We ran r2SCAN+D3(BJ) on GeBiTe2Se (C2) and found that its electron effective mass is 0.13 electron masses. When Pb₃SeO₄I₂ (Amm2, orthorhombic) is calculated with PBEsol (remark: doubtful: two programs disagree under PBEsol), the electron effective mass is 0.55 electron masses. We ran r²SCAN on Na2PbCdCl6 (R3) and found that its electron effective mass is 0.86 electron masses. We ran r²SCAN on Cu₂InAlSeS₃ (P1, triclinic) and found that its electron effective mass is 0.17 electron masses. We ran BEEF-vdW on Sb₄O₂S₂TeSe (Cm, monoclinic) and found that its electron effective mass is 0.40 electron masses. We ran r2SCAN+D3(BJ)-ATM on Cd₃In₂O₆ (R3m, rhombohedral) and found that its electron effective mass is 0.12 electron masses. We ran LDA on AgAlSTe (I2₁2₁2₁, orthorhombic) and found that its electron effective mass is 0.17 electron masses. When CsBaSbBr₆ (P312, trigonal) is calculated with PBEsol, the electron effective mass is 1.08 electron masses. When Cu₂AlGaSe₂Te₂ (C2, monoclinic) is calculated with PBEsol, the electron effective mass is 0.06 electron masses. We ran HSE06 on CuYTe2 (I-42d) and found that its electron effective mass is 1.13 electron masses. When Mg₂Ga₂Se₃Te₂ (P3̄m1, trigonal) is calculated with rev-vdW-DF2, the electron effective mass is 0.26 electron masses. We ran r²SCAN on AgAlSiS₄ (I4̄, tetragonal) and found that its electron effective mass is 0.59 electron masses. When Cs₂GeP₂ (Ibam, orthorhombic) is calculated with r2SCAN+SOC, the electron effective mass is 0.88 electron masses. We ran LDA on In₂Al₂PSb₃ (P4̄m2, tetragonal) and found that its electron effective mass is 0.05 electron masses. We ran OFR2 on NbRuBi (F4̄3m, cubic) and found that its electron effective mass is 0.32 electron masses. We ran TASK on Sr₂AuO₂Br (R3̄m, rhombohedral) and found that its electron effective mass is 0.68 electron masses. We ran r2SCAN+D3(BJ) on Mg₂Cd₂Zn₂Se₃S₃ (P1, triclinic) and found that its electron effective mass is 0.18 electron masses. When Cs₂Ga₂SeTe₃ (C2, monoclinic) is calculated with LDA, the electron effective mass is 0.30 electron masses. When Zr₂SnS₂Se₄ (P3m1, trigonal) is calculated with rVV10 (remark: doubtful: the gap is so narrow that the bands may be inverted), the electron effective mass is 0.48 electron masses. We ran SCAN on CdGa₂SiO₆ (R3, rhombohedral) and found that its electron effective mass is 0.27 electron masses. We ran mTASK on PB₃O₆ (C2, monoclinic) and found that its electron effective mass is 1.52 electron masses. We ran PBEsol on NaCa₂SbO (P4/mmm, tetragonal) and found that its electron effective mass is 0.14 electron masses. We ran HSE06 on KNaAsH (P3m1, trigonal) and found that its electron effective mass is 0.23 electron masses. When ScIn₃BN₅ (R3m, rhombohedral) is calculated with LDA, the electron effective mass is 0.12 electron masses. When MgZn3Si4As8 (P1) is calculated with mTASK, the electron effective mass is 0.33 electron masses. When RbScGeCl₆ (P312, trigonal) is calculated with r2SCAN+rVV10 (remark: doubtful), the electron effective mass is 8.67 electron masses. When Ga₂AlNP₂ (Imm2, orthorhombic) is calculated with SCAN, the electron effective mass is 0.14 electron masses. We ran LDA+SOC on Ba₃Mg₃Sb₂AsH₃ (R3, rhombohedral) and found that its electron effective mass is 0.32 electron masses. When RbNaIn₂Br₄ (P2/m, monoclinic) is calculated with LDA (VWN), the electron effective mass is 0.38 electron masses. We ran PBEsol on AgCdAlTe₃ (Cm, monoclinic) and found that its electron effective mass is 0.08 electron masses. When Al₃BN₂P₂ (P4̄m2, tetragonal) is calculated with PBEsol (remark: doubtful: the gap is so narrow that the bands may be inverted), the electron effective mass is 0.37 electron masses. When Ba₃SrCl₈ (Pm3̄m, cubic) is calculated with r²SCAN, the electron effective mass is 0.66 electron masses.